## NiCu4Ge (P21/m), (001) surface
r2SCAN results
remark: on (001), with the saddle 0.06 eV below the gas
energy barrier for dissociating gaseous H<sub>2</sub> on the surface (r²SCAN): 0 eV

## YbPtInGa (Pnma), (001) face
r2SCAN results
remark: on (001), next to Ga and Yb
energy barrier for dissociating gaseous H<sub>2</sub> on the surface (r²SCAN): 0.04 eV
dissociation barrier of adsorbed H<sub>2</sub> (r2SCAN): 0.18 eV
transition-state energy E<sub>TS</sub> for dissociative adsorption of H<sub>2</sub> (r²SCAN): 0.04 eV

## LiNiSn (P6<sub>3</sub>/mmc), (10-12) face
r2SCAN results
remark: on (10−12), with the saddle 0.22 eV below the gas
energy barrier for dissociating gaseous H<sub>2</sub> on the surface (r²SCAN): 0 eV

## Rh3SbTe2 (Cmcm), (010) surface
r2SCAN results
remark: on the second side of (010), nearest to Rh
energy barrier for dissociating gaseous H<sub>2</sub> on the surface (r²SCAN): 0.17 eV

## Ba21OSe6S8F12 (P-31m), (2-1-14) surface
the study of a molecule's splitting in DFT (r²SCAN, on a path from the gas that only a learned potential relaxed) results
remark: on (2−1−14)
energy barrier for dissociating gaseous H<sub>2</sub> on the surface (r²SCAN): 0 eV

## Zr<sub>2</sub>GaSi<sub>2</sub>Sb (Cmcm), (010) face
r2SCAN results
remark: on (010), next to Sb
energy barrier for dissociating gaseous H<sub>2</sub> on the surface (r²SCAN): 1.16 eV
transition-state energy E<sub>TS</sub> for dissociative adsorption of H<sub>2</sub> (r²SCAN): 1.16 eV
DFT-r2SCAN energy of side-by-side H<sub>2</sub> dissociation products: 0.22 eV

## LaCoGe<sub>3</sub> (I4mm), (100) face
r2SCAN results
remark: on (100), nearest to Co
energy barrier for dissociating gaseous H<sub>2</sub> on the surface (r²SCAN): 0.09 eV

## RuAsP (P212121), (102) surface
r2SCAN results
remark: on (102), with the saddle 0.30 eV below the gas
energy barrier for dissociating gaseous H<sub>2</sub> on the surface (r²SCAN): 0 eV

## Sc5ZrC4 (C2/m), (100) surface
the study of a molecule's splitting in DFT (r²SCAN, on a path from the gas that only a learned potential relaxed) results
remark: on (100)
energy barrier for dissociating gaseous H<sub>2</sub> on the surface (r²SCAN): 0 eV

## ZrPdAu2 (Pmmn), (001) surface
r2SCAN results
remark: on (001), nearest to Zr
energy barrier for dissociating gaseous H<sub>2</sub> on the surface (r²SCAN): 0.09 eV
dissociation barrier of adsorbed H<sub>2</sub> (r2SCAN): 0.42 eV
transition-state energy E<sub>TS</sub> for dissociative adsorption of H<sub>2</sub> (r²SCAN): 0.09 eV

## Co<sub>2</sub>Sb<sub>3</sub>As (P-1), (100) face
r2SCAN results
remark: on (100), next to Co and Sb
energy barrier for dissociating gaseous H<sub>2</sub> on the surface (r²SCAN): 0.53 eV
dissociation barrier of adsorbed H<sub>2</sub> (r2SCAN): 0.97 eV
transition-state energy E<sub>TS</sub> for dissociative adsorption of H<sub>2</sub> (r²SCAN): 0.53 eV
DFT-r2SCAN energy of side-by-side H<sub>2</sub> dissociation products: -0.23 eV

## Ti<sub>2</sub>TaC<sub>3</sub> (P4/nmm), (001) face
r2SCAN results
remark: on (001), next to C and Ta
energy barrier for dissociating gaseous H<sub>2</sub> on the surface (r²SCAN): 0.84 eV
dissociation barrier of adsorbed H<sub>2</sub> (r2SCAN): 0.90 eV
transition-state energy E<sub>TS</sub> for dissociative adsorption of H<sub>2</sub> (r²SCAN): 0.84 eV
DFT-r2SCAN energy of side-by-side H<sub>2</sub> dissociation products: 0.76 eV

## Ba<sub>2</sub>MnO<sub>3</sub> (Pnma), (210) face
r2SCAN results
remark: on (210), next to Mn
energy barrier for dissociating gaseous H<sub>2</sub> on the surface (r²SCAN): 0.56 eV
dissociation barrier of adsorbed H<sub>2</sub> (r2SCAN): 0.67 eV
transition-state energy E<sub>TS</sub> for dissociative adsorption of H<sub>2</sub> (r²SCAN): 0.56 eV

## Ba<sub>6</sub>Ta<sub>5</sub>O<sub>18</sub> (R-3m), (0001) face
r2SCAN results
remark: on (0001), next to Ba, O and Ta
energy barrier for dissociating gaseous H<sub>2</sub> on the surface (r²SCAN): 2.05 eV
dissociation barrier of adsorbed H<sub>2</sub> (r2SCAN): 2.16 eV
transition-state energy E<sub>TS</sub> for dissociative adsorption of H<sub>2</sub> (r²SCAN): 2.05 eV

## Mg<sub>3</sub>Ni<sub>2</sub>Sn (Fd-3m), (100) face
r2SCAN results
remark: on the second side of (100), nearest to Ni
energy barrier for dissociating gaseous H<sub>2</sub> on the surface (r²SCAN): 0.04 eV

## Ca<sub>2</sub>Zr<sub>3</sub>O<sub>8</sub> (P-1), (02-1) face
r2SCAN results
remark: on (02−1), next to O and Zr
energy barrier for dissociating gaseous H<sub>2</sub> on the surface (r²SCAN): 0.45 eV
dissociation barrier of adsorbed H<sub>2</sub> (r2SCAN): 0.59 eV
transition-state energy E<sub>TS</sub> for dissociative adsorption of H<sub>2</sub> (r²SCAN): 0.45 eV
DFT-r2SCAN energy of side-by-side H<sub>2</sub> dissociation products: -0.36 eV